formula  case  method  remark  transition level above valence band of monoclinic HfO2 (+1/0) [eV]  transition level above valence band of monoclinic HfO2 (0/-1) [eV]
O vacancy–Al complex (2 Al in place of 2 neighbouring Hf) near the interface between monoclinic HfO2(001) and amorphous SiO2  distance to interface 1 = 0.2 Å, in m-HfO2  HISS  one site in one model; a nearby site is lower; a lower state of another sort isn't counted; the same calculation in HSE06 missed its lab check  1.69  4.74